Computed values

Formula  Symmetry  Case  Functional  Remark  Result
O9P3Sn  P312  holes in the valence band  HSE06 + spin-orbit coupling  The holes are so heavy that they may hop rather than move in bands, which the calculation assumes  Seebeck coefficient at 600 K and a carrier concentration of 1e+18 cm⁻³ 730 uV/K; Seebeck coefficient at 600 K and a carrier concentration of 1e+19 cm⁻³ 531 uV/K; Seebeck coefficient at 600 K and a carrier concentration of 1e+20 cm⁻³ 331 uV/K; Seebeck coefficient at 600 K and a carrier concentration of 1e+21 cm⁻³ 114 uV/K
Ca3Ga2O6  I4/mmm  CB electrons  r2SCAN + spin-orbit coupling  -  Seebeck coefficient at 600 K and a carrier concentration of 1e+18 cm⁻³ -494 uV/K; Seebeck coefficient at 600 K and a carrier concentration of 1e+19 cm⁻³ -299 uV/K; Seebeck coefficient at 600 K and a carrier concentration of 1e+20 cm⁻³ -130 uV/K
PbZrF6  Cmme  holes  r2SCAN + spin-orbit coupling  -  Seebeck coefficient at 600 K and a carrier concentration of 1e+18 cm⁻³ 684 uV/K; Seebeck coefficient at 600 K and a carrier concentration of 1e+19 cm⁻³ 486 uV/K; Seebeck coefficient at 600 K and a carrier concentration of 1e+20 cm⁻³ 294 uV/K; Seebeck coefficient at 600 K and a carrier concentration of 1e+21 cm⁻³ 125 uV/K
C3N6Sc2  C2/m  CB electrons  r2SCAN + spin-orbit coupling  -  Seebeck coefficient at 600 K and a carrier concentration of 1e+18 cm⁻³ -663 uV/K; Seebeck coefficient at 600 K and a carrier concentration of 1e+19 cm⁻³ -465 uV/K; Seebeck coefficient at 600 K and a carrier concentration of 1e+20 cm⁻³ -267 uV/K; Seebeck coefficient at 600 K and a carrier concentration of 1e+21 cm⁻³ -80 uV/K
Rb2SnI6  Fm-3m  holes  r2SCAN + spin-orbit coupling  The undoped crystal's own electrons and holes change the coefficient by 10 μV/K or more up to 10¹⁹ per cm³ at 300 K, up to 10²⁰ at 600 K and up to 10²⁰ at 900 K, and the second set's often at heavier doping and lower temperature too. Those values, of which some even have their sign reversed, hang on the gap, and on giving electrons and holes the same relaxation time. r2SCAN usually makes a gap too narrow. HSE06 gives these bands a gap of 0.56 eV  Seebeck coefficient at 600 K and a carrier concentration of 1e+18 cm⁻³ -74 uV/K; Seebeck coefficient at 600 K and a carrier concentration of 1e+19 cm⁻³ 27 uV/K; Seebeck coefficient at 600 K and a carrier concentration of 1e+20 cm⁻³ 237 uV/K; Seebeck coefficient at 600 K and a carrier concentration of 1e+21 cm⁻³ 111 uV/K
AsBaS3  P21/c  CB electrons  HSE06 + spin-orbit coupling  -  Seebeck coefficient at 600 K and a carrier concentration of 1e+18 cm⁻³ -744 uV/K; Seebeck coefficient at 600 K and a carrier concentration of 1e+19 cm⁻³ -546 uV/K; Seebeck coefficient at 600 K and a carrier concentration of 1e+20 cm⁻³ -347 uV/K; Seebeck coefficient at 600 K and a carrier concentration of 1e+21 cm⁻³ -148 uV/K
GaInO5Sr2  Cmc21  CB electrons  HSE06 + spin-orbit coupling  -  Seebeck coefficient at 600 K and a carrier concentration of 1e+18 cm⁻³ -440 uV/K; Seebeck coefficient at 600 K and a carrier concentration of 1e+19 cm⁻³ -247 uV/K; Seebeck coefficient at 600 K and a carrier concentration of 1e+20 cm⁻³ -90 uV/K
Na2O4Se  Fddd  holes in the valence band  r2SCAN + spin-orbit coupling  The holes are so heavy that they may hop rather than move in bands, which the calculation assumes  Seebeck coefficient at 600 K and a carrier concentration of 1e+18 cm⁻³ 821 uV/K; Seebeck coefficient at 600 K and a carrier concentration of 1e+19 cm⁻³ 623 uV/K; Seebeck coefficient at 600 K and a carrier concentration of 1e+20 cm⁻³ 424 uV/K; Seebeck coefficient at 600 K and a carrier concentration of 1e+21 cm⁻³ 224 uV/K
P2S6Sn2  R-3  CB electrons  r2SCAN + spin-orbit coupling  -  Seebeck coefficient at 600 K and a carrier concentration of 1e+18 cm⁻³ -705 uV/K; Seebeck coefficient at 600 K and a carrier concentration of 1e+19 cm⁻³ -507 uV/K; Seebeck coefficient at 600 K and a carrier concentration of 1e+20 cm⁻³ -308 uV/K; Seebeck coefficient at 600 K and a carrier concentration of 1e+21 cm⁻³ -116 uV/K
beta-CuI  P63mc  holes in the valence band  r2SCAN + spin-orbit coupling  -  Seebeck coefficient at 600 K and a carrier concentration of 1e+18 cm⁻³ 603 uV/K; Seebeck coefficient at 600 K and a carrier concentration of 1e+19 cm⁻³ 406 uV/K; Seebeck coefficient at 600 K and a carrier concentration of 1e+20 cm⁻³ 221 uV/K; Seebeck coefficient at 600 K and a carrier concentration of 1e+21 cm⁻³ 81 uV/K
Hf3N2O3  Cmc21  CB electrons  r2SCAN + spin-orbit coupling  -  Seebeck coefficient at 600 K and a carrier concentration of 1e+18 cm⁻³ -742 uV/K; Seebeck coefficient at 600 K and a carrier concentration of 1e+19 cm⁻³ -543 uV/K; Seebeck coefficient at 600 K and a carrier concentration of 1e+20 cm⁻³ -346 uV/K; Seebeck coefficient at 600 K and a carrier concentration of 1e+21 cm⁻³ -157 uV/K
H6InNO6P2  P63mc  holes in the valence band  HSE06 + spin-orbit coupling  -  Seebeck coefficient at 600 K and a carrier concentration of 1e+18 cm⁻³ 699 uV/K; Seebeck coefficient at 600 K and a carrier concentration of 1e+19 cm⁻³ 500 uV/K; Seebeck coefficient at 600 K and a carrier concentration of 1e+20 cm⁻³ 302 uV/K; Seebeck coefficient at 600 K and a carrier concentration of 1e+21 cm⁻³ 109 uV/K
Ga2MoO6  P42/mnm  holes in the valence band  r2SCAN + spin-orbit coupling  The undoped crystal's own electrons and holes change the coefficient by 10 μV/K or more up to 10¹⁸ per cm³ at 900 K, and the second set's often at heavier doping and lower temperature too. Those values hang on the gap, and on giving electrons and holes the same relaxation time. r2SCAN usually makes a gap too narrow. HSE06 gives these bands a gap of 2.00 eV  Seebeck coefficient at 600 K and a carrier concentration of 1e+18 cm⁻³ 656 uV/K; Seebeck coefficient at 600 K and a carrier concentration of 1e+19 cm⁻³ 458 uV/K; Seebeck coefficient at 600 K and a carrier concentration of 1e+20 cm⁻³ 264 uV/K; Seebeck coefficient at 600 K and a carrier concentration of 1e+21 cm⁻³ 101 uV/K
InGa2F9  P321  holes  r2SCAN + spin-orbit coupling  The holes are so heavy that they may hop rather than move in bands, which the calculation assumes  Seebeck coefficient at 600 K and a carrier concentration of 1e+18 cm⁻³ 846 uV/K; Seebeck coefficient at 600 K and a carrier concentration of 1e+19 cm⁻³ 647 uV/K; Seebeck coefficient at 600 K and a carrier concentration of 1e+20 cm⁻³ 449 uV/K; Seebeck coefficient at 600 K and a carrier concentration of 1e+21 cm⁻³ 253 uV/K
Cu3NaTe2  R-3m  CB electrons  r2SCAN + spin-orbit coupling  The undoped crystal's own electrons and holes change the coefficient by 10 μV/K or more up to 10¹⁸ per cm³ at 600 K and up to 10¹⁹ at 900 K, and the second set's often at heavier doping and lower temperature too. Those values hang on the gap, and on giving electrons and holes the same relaxation time. r2SCAN usually makes a gap too narrow. HSE06 gives these bands a gap of 0.79 eV  Seebeck coefficient at 600 K and a carrier concentration of 1e+18 cm⁻³ -309 uV/K; Seebeck coefficient at 600 K and a carrier concentration of 1e+19 cm⁻³ -164 uV/K; Seebeck coefficient at 600 K and a carrier concentration of 1e+20 cm⁻³ -135 uV/K
Cu2HfTe3  C2/m  holes in the valence band  HSE06 + spin-orbit coupling  -  Seebeck coefficient at 600 K and a carrier concentration of 1e+18 cm⁻³ 268 uV/K; Seebeck coefficient at 600 K and a carrier concentration of 1e+19 cm⁻³ 267 uV/K; Seebeck coefficient at 600 K and a carrier concentration of 1e+20 cm⁻³ 112 uV/K; Seebeck coefficient at 600 K and a carrier concentration of 1e+21 cm⁻³ 52 uV/K
hexagonal antiperovskite Ba3NSb  -  holes in the valence band  r2SCAN + spin-orbit coupling  The undoped crystal's own electrons and holes change the coefficient by 10 μV/K or more up to 10¹⁸ per cm³ at 900 K, and the second set's often at heavier doping and lower temperature too. Those values hang on the gap, and on giving electrons and holes the same relaxation time. r2SCAN usually makes a gap too narrow. HSE06 gives these bands a gap of 1.30 eV  Seebeck coefficient at 600 K and a carrier concentration of 1e+18 cm⁻³ 460 uV/K; Seebeck coefficient at 600 K and a carrier concentration of 1e+19 cm⁻³ 272 uV/K; Seebeck coefficient at 600 K and a carrier concentration of 1e+20 cm⁻³ 131 uV/K; Seebeck coefficient at 600 K and a carrier concentration of 1e+21 cm⁻³ 78 uV/K
As2S5  C2/c  holes in the valence band  r2SCAN + spin-orbit coupling  -  Seebeck coefficient at 600 K and a carrier concentration of 1e+18 cm⁻³ 702 uV/K; Seebeck coefficient at 600 K and a carrier concentration of 1e+19 cm⁻³ 503 uV/K; Seebeck coefficient at 600 K and a carrier concentration of 1e+20 cm⁻³ 307 uV/K; Seebeck coefficient at 600 K and a carrier concentration of 1e+21 cm⁻³ 128 uV/K
Cl2H12Sr7  P-6  holes in the valence band  r2SCAN + spin-orbit coupling  -  Seebeck coefficient at 600 K and a carrier concentration of 1e+18 cm⁻³ 788 uV/K; Seebeck coefficient at 600 K and a carrier concentration of 1e+19 cm⁻³ 590 uV/K; Seebeck coefficient at 600 K and a carrier concentration of 1e+20 cm⁻³ 392 uV/K; Seebeck coefficient at 600 K and a carrier concentration of 1e+21 cm⁻³ 194 uV/K
matlockite (PbClF)  P4/nmm  electrons  r2SCAN + spin-orbit coupling  -  Seebeck coefficient at 600 K and a carrier concentration of 1e+18 cm⁻³ -507 uV/K; Seebeck coefficient at 600 K and a carrier concentration of 1e+19 cm⁻³ -312 uV/K; Seebeck coefficient at 600 K and a carrier concentration of 1e+20 cm⁻³ -142 uV/K; Seebeck coefficient at 600 K and a carrier concentration of 1e+21 cm⁻³ -97 uV/K
CdO5Zn4  I-4m2  CB electrons  HSE06 + spin-orbit coupling  -  Seebeck coefficient at 600 K and a carrier concentration of 1e+18 cm⁻³ -400 uV/K; Seebeck coefficient at 600 K and a carrier concentration of 1e+19 cm⁻³ -211 uV/K; Seebeck coefficient at 600 K and a carrier concentration of 1e+20 cm⁻³ -71 uV/K
Ag2BaGeS3Se  P1  CB electrons  HSE06 + spin-orbit coupling  -  Seebeck coefficient at 600 K and a carrier concentration of 1e+18 cm⁻³ -478 uV/K; Seebeck coefficient at 600 K and a carrier concentration of 1e+19 cm⁻³ -288 uV/K; Seebeck coefficient at 600 K and a carrier concentration of 1e+20 cm⁻³ -132 uV/K
La3(BO3)S3  P-1  electrons  HSE06 + spin-orbit coupling  -  Seebeck coefficient at 600 K and a carrier concentration of 1e+18 cm⁻³ -550 uV/K; Seebeck coefficient at 600 K and a carrier concentration of 1e+19 cm⁻³ -351 uV/K; Seebeck coefficient at 600 K and a carrier concentration of 1e+20 cm⁻³ -155 uV/K
SrAl2S4  Fddd  holes  HSE06 + spin-orbit coupling  -  Seebeck coefficient at 600 K and a carrier concentration of 1e+18 cm⁻³ 690 uV/K; Seebeck coefficient at 600 K and a carrier concentration of 1e+19 cm⁻³ 492 uV/K; Seebeck coefficient at 600 K and a carrier concentration of 1e+20 cm⁻³ 295 uV/K; Seebeck coefficient at 600 K and a carrier concentration of 1e+21 cm⁻³ 104 uV/K
CN2Zn  R-3m  holes in the valence band  r2SCAN + spin-orbit coupling  -  Seebeck coefficient at 600 K and a carrier concentration of 1e+18 cm⁻³ 792 uV/K; Seebeck coefficient at 600 K and a carrier concentration of 1e+19 cm⁻³ 593 uV/K; Seebeck coefficient at 600 K and a carrier concentration of 1e+20 cm⁻³ 395 uV/K; Seebeck coefficient at 600 K and a carrier concentration of 1e+21 cm⁻³ 197 uV/K
Ba3SrSb2O9  P-1  electrons  HSE06 + spin-orbit coupling  -  Seebeck coefficient at 600 K and a carrier concentration of 1e+18 cm⁻³ -471 uV/K; Seebeck coefficient at 600 K and a carrier concentration of 1e+19 cm⁻³ -276 uV/K; Seebeck coefficient at 600 K and a carrier concentration of 1e+20 cm⁻³ -109 uV/K
Cd2MgS3  Cmc21  holes in the valence band  HSE06 + spin-orbit coupling  -  Seebeck coefficient at 600 K and a carrier concentration of 1e+18 cm⁻³ 706 uV/K; Seebeck coefficient at 600 K and a carrier concentration of 1e+19 cm⁻³ 508 uV/K; Seebeck coefficient at 600 K and a carrier concentration of 1e+20 cm⁻³ 314 uV/K; Seebeck coefficient at 600 K and a carrier concentration of 1e+21 cm⁻³ 140 uV/K
Ba2HfSnO6  Fm-3m  electrons  HSE06 + spin-orbit coupling  -  Seebeck coefficient at 600 K and a carrier concentration of 1e+18 cm⁻³ -473 uV/K; Seebeck coefficient at 600 K and a carrier concentration of 1e+19 cm⁻³ -282 uV/K; Seebeck coefficient at 600 K and a carrier concentration of 1e+20 cm⁻³ -145 uV/K; Seebeck coefficient at 600 K and a carrier concentration of 1e+21 cm⁻³ -67 uV/K
O2Sc  C2/m  holes in the valence band  HSE06 + spin-orbit coupling  -  Seebeck coefficient at 600 K and a carrier concentration of 1e+18 cm⁻³ 798 uV/K; Seebeck coefficient at 600 K and a carrier concentration of 1e+19 cm⁻³ 600 uV/K; Seebeck coefficient at 600 K and a carrier concentration of 1e+20 cm⁻³ 402 uV/K; Seebeck coefficient at 600 K and a carrier concentration of 1e+21 cm⁻³ 212 uV/K
CCs3O8V  Cm  holes in the valence band  r2SCAN + spin-orbit coupling  The holes are so heavy that they may hop rather than move in bands, which the calculation assumes  Seebeck coefficient at 600 K and a carrier concentration of 1e+18 cm⁻³ 785 uV/K; Seebeck coefficient at 600 K and a carrier concentration of 1e+19 cm⁻³ 587 uV/K; Seebeck coefficient at 600 K and a carrier concentration of 1e+20 cm⁻³ 388 uV/K; Seebeck coefficient at 600 K and a carrier concentration of 1e+21 cm⁻³ 180 uV/K
CrO4Zn  Cmcm  CB electrons  r2SCAN + spin-orbit coupling  -  Seebeck coefficient at 600 K and a carrier concentration of 1e+18 cm⁻³ -742 uV/K; Seebeck coefficient at 600 K and a carrier concentration of 1e+19 cm⁻³ -544 uV/K; Seebeck coefficient at 600 K and a carrier concentration of 1e+20 cm⁻³ -349 uV/K; Seebeck coefficient at 600 K and a carrier concentration of 1e+21 cm⁻³ -172 uV/K
As5La3Ti  P63/mcm  holes in the valence band  HSE06 + spin-orbit coupling  -  Seebeck coefficient at 600 K and a carrier concentration of 1e+18 cm⁻³ 18 uV/K; Seebeck coefficient at 600 K and a carrier concentration of 1e+19 cm⁻³ 18 uV/K; Seebeck coefficient at 600 K and a carrier concentration of 1e+20 cm⁻³ 18 uV/K; Seebeck coefficient at 600 K and a carrier concentration of 1e+21 cm⁻³ 13 uV/K